Calculated properties

- cubic Ar(100) on top of tetragonal RbAlF$_{4}$(001): r2SCAN+rVV10 with HSE06 band edges valence-band edge of Ar above that of RbAlF$_{4}$ -3.52 eV, conduction-band edge of Ar above that of RbAlF$_{4}$ -2.77 eV
- trigonal Pr$_{2}$O$_{2}$Se(01-11)/orthorhombic CaBr$_{2}$(110): r2SCAN+rVV10 work per unit area to separate the interface into two free surfaces 0.367 J/m², minimum atom–atom distance between film and substrate 2.24 Å, interface dipole Δ -1.11 eV
- cubic RbCl(100)/orthorhombic SrGd$_{2}$O$_{4}$(001): r2SCAN+rVV10 work per unit area to separate the interface into two free surfaces 0.447 J/m², minimum atom–atom distance between film and substrate 2.81 Å, interface dipole Δ -0.950 eV
- rock-salt LiI(100) on top of cubic LuNiSb(110): r2SCAN+rVV10 with HSE06 band edges valence-band edge of LiI above that of LuNiSb -4.05 eV, conduction-band edge of LiI above that of LuNiSb 0.566 eV
- ZnO/Cd0.1875Zn0.8125O on ZnO(0001): HSE06 with spin–orbit coupling (remark: this method failed a lab check: barrier for holes) valence-band edge of ZnO above that of Cd$_{0.1875}$Zn$_{0.8125}$O -0.0956 eV
- interface of Ge with AlP$_{0.5625}$As$_{0.4375}$ grown on GaAs(110): HSE06 with spin–orbit coupling valence-band edge of Ge above that of AlP0.5625As0.4375 1.43 eV, theoretical E$_{g}$(Ge) 0.711 eV, theoretical E$_{g}$(AlP0.5625As0.4375) 1.99 eV
- B$_{2}$Hf$_{2}$O$_{7}$ deposited on GaN: r2SCAN with hybrid band edges (remark: a learned potential made the glass; this method failed a lab check: barrier for electrons) conduction band offset (B$_{2}$Hf$_{2}$O$_{7}$ minus GaN) 2.79 eV
- cubic SrTiO$_{3}$(110)/orthorhombic MoO$_{3}$(100): r2SCAN+rVV10 work per unit area to separate the interface into two free surfaces 0.343 J/m², minimum atom–atom distance between film and substrate 2.70 Å, interface dipole Δ -0.276 eV